Calculated properties

* interstitial Ag in amorphous SiBCN containing 8% H, mean over cells' lowest sites: r2SCAN (remark: not checked against measurements; the glass is a bond-switching model; the guest binds to a flaw of the glass in some cells; a charge between them is left out, as it didn't stay on the guest) ε(1+/1-) − E_v 1.05 eV
* *HCOOH → *HCOO + *H on Mo(110) predosed with iodine to 5.3 atoms nm⁻², 1.12 nm² cell: harmonic transition-state theory on optB88-vdW//rev-vdW-DF2 (remark: the same calculation in rev-vdW-DF2 missed its lab check on clean surfaces' barriers; the layer rearranges into a higher form than its reference, and a lower one may exist; any barrier to entering the layer is left out) log10 of the reactive sticking coefficient at 300 °C, neglecting site blocking by the layer 0.0
* MoO2Cl2 adsorbed on AlN(10-10), with one NH2 on each top Al and one H on each top N, coverage 1.08 per nm², intact: HSE06-D3//r2SCAN+rVV10 (remark: not checked against measurements) binding energy to the surface (negative if bound) -1.83 eV
* a free-standing (100) film of 8 cation layers cut from tetragonal (P42/nmc) Hf0.5Zr0.5O2, indexed on a 3.6 × 3.6 × 5.2 Å cell, Hf and Zr in alternate planes, with 1 × (O replaced by 2 Cl) on each face per 37 Å² cell: r2SCAN+rVV10 (remark: not checked against measurements; the k-mesh can miss a band edge) ionisation energy (mean of both faces) 8.25 eV, E_vac − E_CBM averaged over both faces 4.35 eV, computed band gap (counting any surface states) 3.89 eV
* Al(CH₃)₂Cl on Al/Rh-terminated RhAl(110) with 5.9 preadsorbed Cl atoms/nm², 1.01 nm² cell: rev-vdW-DF2 (remark: this method missed its lab check on clean surfaces; the layer rearranges into a higher form than its reference, and a lower one may exist; an adsorbed state may be short-lived) ΔE_ads (negative for stable adsorption) -1.02 eV, adsorption energy difference from the bare surface (positive if weaker) 0.61 eV
* amorphous InZnO_x (In/Zn = 1/2), H on metal at interstitial H (charge -1): LAK on r2SCAN geometries (remark: such values missed their lab check, which had only other elements; a learned potential made the glass; some sites may ionize in a larger cell; some sites aren't minima in HSE06; some sites include a lasting rearrangement of the glass; most sites probably have a lower form) mean magnitude of the nuclear quadrupole coupling constant C_Q of ²H over the 6 sites bonded to 1 In and 2 Zn 0.053 MHz, magnitude of the ²H quadrupole coupling constant C_Q (e²qQ/h), mean of 6 sites bonded to 2 Zn 0.053 MHz
* elementary step SiH₂N(CH₃)₂* → N(CH₃)₂* + SiH₂* over (Ni,Si)-terminated NiSi(010) indexed with b < a < c: r2SCAN+rVV10//rev-vdW-DF2 (remark: the same calculation in rev-vdW-DF2 missed its lab check) barrier height from the adsorbed reactant to the transition state 0.16 eV
* bare RuO2(110), etch step CH3F(g) → CH3 (on 1 Ru) + F (on 1 Ru) (CH3F breaking its C-F bond), 1.18 nm² cell: transition-state theory on rev-vdW-DF2//r2SCAN+rVV10 (remark: not checked against measurements; its electronic state is in doubt; r2SCAN+rVV10's magnetism here may be an artefact) log10 of the reaction rate per free site (s⁻¹) from the gas at 1 Torr and 250 °C -3.3, log10 of the reaction rate per free site (s⁻¹) from the gas at 1 Torr and 600 °C -0.6, log10 of the rate coefficient in s⁻¹ for crossing the activation barrier from the adsorbed state, 25 °C -8.5, log10 of the rate coefficient in s⁻¹ for crossing the activation barrier from the adsorbed state, 250 °C 0.9, log10 of the rate coefficient in s⁻¹ for crossing the activation barrier from the adsorbed state, 600 °C 6.0
* amorphous In-Ga-Zn oxide (In:Ga:Zn = 1:1:4), Ga atom (bonded to 5 O at 1.82 to 2.10 Å), defect-free, quenched sample 6: r2SCAN with semicore states (remark: such values missed their lab check; a learned potential made the glass) ⁷¹Ga C_Q -24.7 MHz
* rutile SnO2 in P42/mnm, Mo on Sn's site, in its lowest form at each charge: DD-r2SCAN (remark: not checked against measurements) ε(1+/0) − E_v 3.10 eV, pressure dependence of the (+1/0) level above E_V, d(E_T − E_V)/dP 17 meV/GPa, d[E_C − ε(+1/0)]/dP 37 meV/GPa
* atomic H adsorbed on Al-terminated Al3Ti(110) precovered with 6.4 I per nm², 1.4 nm² cell: rev-vdW-DF2 (remark: the layer has a lower arrangement that the search missed) net Bader charge of the adsorbate -0.84 e, ΔWF on adsorption 0.03 eV, highest harmonic wavenumber of the adsorbate 1380 1/cm
* CuAu-I ordered In₀.₅Ga₀.₅As, V_As–Be_Ga, an ordered alloy, in its lowest form at each charge: DD-r2SCAN (remark: not checked against measurements) relaxation volume ΔV_rel of the 0 charge state -21.6 Å^3, biaxial strain coefficient of the formation energy, (001) plane, tensile strain positive, charge state q = 0 125 meV/%, strain coefficient of the formation energy (tension positive) for uniaxial loading along [100] of the tetragonal cell with free lateral relaxation, most negative or least positive over orientations, charge 0 -18 meV/%, upper limit over orientations of the formation energy vs. tensile strain slope, [100] uniaxial stress in the tetragonal setting, charge 0 140 meV/%